We ran r²SCAN+rVV10 on moncheite (PtTe2) and found that its energy of exfoliation is 26.5 meV/Å^2.
When the (10-10) facet of HfMoP (P-62m, #189) is calculated with r2SCAN, the work function Φ is 3.89 eV.
We ran r²SCAN+rVV10 on Hg4MnTe4Se (I-4) and found that its mass density is 7.35 g/cm3, its energy above the convex hull of competing phases is 70 meV per atom and its energy of cohesion is 2.16 eV per atom.
We ran r²SCAN+rVV10 on CdSnSbAs (I2_12_12_1, #24) and found that its mass density is 5.71 g/cm3, its energy above the convex hull of competing phases is 21 meV per atom, its energy of cohesion is 2.76 eV per atom and its DOS(EF) is 0.00 per eV per atom.
When orthorhombic Cs2MoO4 is calculated with HSE06, the calculated minimum vertical gap between the valence and conduction bands is 6.18 eV and the calculated band gap with SOC is 6.18 eV.
When the (100) facet of Ca2Sn3O8 (C2/m, #12) is calculated with the study of adsorption in HSE06 (starting from r²SCAN's structures), the E_ads of H2O (HSE06) is -0.90 eV.
When Al36CP36 (P3m1, #156) (without spin polarization) is calculated with r2SCAN, the ΔHf is -0.39 eV per atom.
We ran r2SCAN on X1-La2SiO5 and found that its mass density is 5.46 g/cm3, its energy above the convex hull of competing phases is -35 meV per atom and its energy of cohesion is 6.95 eV per atom.
When Al2BiSb (I-42d, #122) is calculated with DD-r²SCANH with spin-orbit coupling, the minimum direct energy gap less the fundamental gap with the dielectric-dependent hybrid DD-r²SCANH is 0.00 eV.
When V(Sb)^0 in Sb8Se3S9 (P-1, #2) (Sb-rich conditions) is calculated with r²SCAN+rVV10, the defect formation energy is 2.22 eV.
We ran the study of a defect (r²SCAN+rVV10, against HSE06's band edges) on Fe on Al's site in InAl3Sb4 (P-43m) and found that its defect formation energy at mid-gap under the most favorable growth conditions is 1.28 eV.
We ran r2SCAN on TmYO2(O2) (Cm, #8) and found that its mean atomic volume is 12.5 Å³ per atom.
We ran r2SCAN on the (10-17) surface of LiMg2IO6 (R3) (remark: may be polar) and found that its surface energy γ is 1.05 J/m^2.
We ran an optimally tuned hybrid (PBE-based, with a spin-orbit correction) on K2SnTe5 (I4/mcm, #140) and found that its calculated Eg,dir − Eg,fund (OT hybrid functional) is 0.04 eV.
We ran r2SCAN on the (100) facet of MnGa2 (P-1, #2) and found that its work function Φ is 4.48 eV.
We ran RPBE on the (0001) facet of Y4Ir2Cl (R-3m, #166) and found that its ΔE_ads of undissociated N2 at the RPBE level is -0.24 eV.
We ran r2SCAN on V(Ca)^0 in Ca2Pd3Al (R-3m, #166) (Ca-rich conditions) and found that its defect formation energy is 1.34 eV.
We ran r2SCAN on Li6Be3(BO3)4 (P-1, #2) (remark: may include the filling of a band) and found that its extraction voltage of the most weakly bound Li atom is 4.81 V and its binding energy Eb of the least strongly bound lithium atom is 4.81 eV.
When Ba2CuS3 (Immm, #71) is calculated with r2SCAN, the elastic shear modulus is 27 GPa and the Young's modulus of elasticity is 68 GPa.
When CsCuO2 (Cmcm, #63) is calculated with r2SCAN, the calculated bandgap energy is 1.35 eV.
When the (001) facet of Tb4Pt3Zn (Pmm2, #25) is calculated with RPA, on RPBE's structures, the ΔE_H* (RPA) is -0.58 eV, the CO adsorption energy E_ads calculated within the random-phase approximation (RPA) is -1.17 eV and the E_ads(H) − E_ads(CO) (RPA) is 0.59 eV.
When ZrAuGa (P-6m2, #187) is calculated with r2SCAN, the bulk elastic modulus is 139 GPa.
We ran HSE06 on NaGaP (C2/m, #12) and found that its calculated bandgap energy is 1.05 eV.
We ran r²SCAN+rVV10 on Na2AgIn3 (Pmm2) and found that its ΔHf is -0.15 eV per atom.